First-principles data

Formula	Symmetry	Method	Result
tetragonal CdTe₂	#113	r²SCAN+rVV10	ΔH_f -0.3 eV/atom
Sr2BiCoTi2O9	P-3m1	r²SCAN+rVV10	mean atomic volume 11 A^3/atom
tetragonal La₃Ru₂P₂O₄	#139	r²SCAN	compression modulus 80 GPa
cubic Sr₄Ta₃VO₁₂	#229	r²SCAN, for the best-conducting or the mean polarisation	lowest plasmon resonance energy (max-conductivity or avg. polarization) 0.71 eV